compound	symmetry	functional	result
ordered Hg<sub>0.5</sub>Mg<sub>0.5</sub>S	P3m1	HSE06@PBE	computed minimum direct band gap 1.748 eV
B1 Ga1 P2	P3m1	revPBE	average volume per atom 16.6 Å³/atom